Crystal; Space group; Theory; Remark; Result
tetragonal Ta₅Ge₃; I4/mcm; the RPA on formation and cohesion (on r2SCAN's orbitals); -; "RPA-calculated E_form -0.41 eV/atom; E_coh (RPA) 6.91 eV/atom"
LiMgAs; F-43m; the RPA on formation and cohesion (on r2SCAN's orbitals); from grey As; RPA-calculated E_form -0.89 eV/atom
cubic Zr₂Ir₆B; Fm3̄m; the RPA on formation and cohesion (on r2SCAN's orbitals); from hcp Zr; RPA-calculated E_form -0.85 eV/atom
monoclinic Mg₂BN₂Br; C2/c; the RPA on formation and cohesion (on r2SCAN's orbitals); -; "RPA-calculated E_form -1.26 eV/atom; E_coh (RPA) 4.43 eV/atom"
L21 Co₂NbGa; -; the RPA on formation and cohesion (on r2SCAN's orbitals); from ferromagnetic hcp Co; RPA-calculated E_form -0.288 eV/atom
tetragonal V₂B; I4/mcm; the RPA on formation and cohesion (on r2SCAN's orbitals); -; RPA-calculated E_form -0.57 eV/atom
Sc4C3; I-43d; the RPA on formation and cohesion (on r2SCAN's orbitals); -; "RPA-calculated E_form -0.64 eV/atom; E_coh (RPA) 5.94 eV/atom"
rhombohedral Ga₂Hf₅N₃; R3̄m; the RPA on formation and cohesion (on r2SCAN's orbitals); -; "RPA-calculated E_form -1.25 eV/atom; E_coh (RPA) 6.40 eV/atom"